Calculated properties

PET-OMat-S (machine-learned potential) predicts that ZrIrGa$_5$ (space group P4/mmm) has a G$_{VRH}$ of 48.40 GPa, a Young's modulus (Voigt–Reuss–Hill average) of 126.5 GPa, a C11 of 181.3 GPa, a C12 of 57.80 GPa, a C13 of 77.07 GPa and a C33 of 197.6 GPa.